Calculated properties

crystal, space group, system, functional, result, experimental value
CsPaSe3, "Pm-3m, cubic", -, r²SCAN+rVV10, mass density 6.02 g/cm³, -
La2C6Sb, "P-3m1, trigonal", -, r²SCAN+rVV10, total magnetic moment per atom 0.00 μB per atom, -
Li2Ni3O3F2, "I4/mmm, tetragonal", -, r²SCAN+U, calculated minimum vertical gap between the valence and conduction bands 3.73 eV, -
SrLaCuCoO5, P4mm, -, r²SCAN, mass density 6.15 g/cm³; energy above the convex hull of competing phases 37 meV atom⁻¹; E_coh 5.41 eV/atom, -
GeTe2, I-42d, -, HSE, calculated minimum vertical gap between the valence and conduction bands 1.59 eV, -
GdRuBe4, P-6m2, -, r²SCAN, maximum magnetic moment on an individual atom 7.15 μ_B; magnetization 1.17 T; magnitude of the spin polarization at the Fermi level 25 %; energetic preference for ferromagnetism over the lowest-lying alternative ordering 27 meV per magnetic atom, -
Hg3Re2O8S2, "R-3m, rhombohedral", -, HSE, V/N 22.9 Å³ per atom, -
Lu6NiIn2, "Immm, orthorhombic", -, r²SCAN, V/N 25.4 Å³ per atom, -
BaBeSiO4, P63, start: r²SCAN, G₀W₀@r²SCAN, smallest direct energy gap from single-shot GW with r²SCAN orbitals and eigenvalues 7.60 eV; lowest direct bandgap relative to the fundamental bandgap (one-shot GW from r2SCAN) 0.13 eV, -
InTaF6, "Fm-3m, cubic", -, HSE, calculated minimum vertical gap between the valence and conduction bands 5.26 eV; mass density 3.18 g/cm³; energy above the convex hull of competing phases -83 meV atom⁻¹, -
CoSe (cobalt(II) selenide), "P63/mmc, hexagonal", -, LDA, calculated band gap 0.00 eV, -
NaTaF6, Fm-3m, -, PBE0, E_f -3.39 eV/atom, -
Sr3Pt18Au4, R-3m, -, r²SCAN, mass density 16.38 g/cm³; E_coh 5.25 eV/atom; DOS at E_F 0.619 per eV per atom, -
Ti3Ru3Rh2Ge2, "P4/nmm, tetragonal", -, r²SCAN, total magnetic moment per atom 0.03 μB per atom, -
Sr2Mg2ON2, "R-3m, rhombohedral", -, r²SCAN, mass density 4.20 g/cm³; energy above the convex hull of competing phases 0 meV atom⁻¹; E_coh 4.25 eV/atom, -
CsLiMnO3, Cmcm, -, r²SCAN+U, E_f -1.92 eV/atom, -
BaAlSn, P63/mmc, -, r²SCAN, elastic shear modulus 29.5 GPa; Young's modulus E 71 GPa, -
NiFe2VO6, "Pc, monoclinic", -, r²SCAN, V/N 9.8 Å³ per atom, -
MnFePt2, Pmmm, -, GGA-PBE, total magnetic moment per atom 0.00 μB per atom, -
CrSCl (chromium sulfide chloride), "Pmma, orthorhombic", -, r²SCAN+rVV10, V/N 19.3 Å³ per atom, -
ReB, "Cmcm, orthorhombic", -, r²SCAN, total magnetic moment per atom 0.00 μB per atom, -
KIrSe2, "R-3m, rhombohedral", -, GGA-PBE, E_f -0.62 eV/atom, -
Zr3FeSb5, P-62m, -, r²SCAN, maximum magnetic moment on an individual atom 3.07 μ_B; magnitude of the spin polarization at the Fermi level 31 %, -
SbAsS3, "P21/c, monoclinic", -, r²SCAN with spin-orbit coupling, bandgap computed using r2SCAN with SOC 1.92 eV, "SbAsS3 (amorphous): optical gap 1.93 eV (film, 298 K, indirect allowed Tauc fit, as-prepared, optical transmission)"